Computed values

Crystal  System  Theory  Remark  Effective correlation energy U [eV]
O interstitial in amorphous InGaZnO$_4$  at a site where it rests at charge 0 as a peroxide ion, with O bonded to Ga at 1.85 Å, In at 2.28 Å, In at 2.29 Å, and O bonded to Zn at 1.96 Å, In at 2.22 Å  HSE06  a learned potential made the glass; not checked against measurements, and a related check on crystals missed; a single hole may be bound too weakly; one site in one model  -0.91